We ran r²SCAN on brittle cleavage along a (10-10) sheet of Si solutes occupying Al lattice sites in hexagonal AlN (P6_3mc) (wurtzite structure, 1.62 Si per nm² or 1 per 4 primitive cells of the plane, neutral cell, cut between atomic planes 1.79 Å apart, with Al and N outermost on both sides) (remark: not checked against measurements; may depend on the slab's thickness) and found that its change in relaxed cleavage energy per silicon atom (energy of segregation from the crystal to the cleaved surface, negative means embrittlement) is -2.83 eV, its relative shift of the relaxed separation work from the pure-crystal value is -15.2 % and its relaxed W_sep (total for the two surfaces) is 4.11 J m-2.